A neutral As atom on N's site in clean InN(0001)-2×2 with In adatoms (1.30 nm² cell) was studied in r2SCAN+rVV10, where its Bader charge of the As atom (in the second atomic layer) equals -0.85 e and its Bader charge of the As atom (in the sixth atomic layer) equals -1.02 e.
An As dopant on a Se site in ordered Mg0.5Zn0.5Se in P-4m2 (ordered alloy) was studied in r2SCAN+rVV10 (remark: this charge state isn't settled), where its Bader charge of the As atom (defect charge +1) equals -0.79 e.